Simulation summary

Cu3Ba2O5(010) in Immm, thickness t = 7.9 Å | GGA-PBEsol | density of states within about 0.2 eV of the Fermi level: 0.459 states/eV per atom
Zn5Zr4Ca in P4/mmm | LDA | density of states within about 0.2 eV of the Fermi level: 0.511 states/eV per atom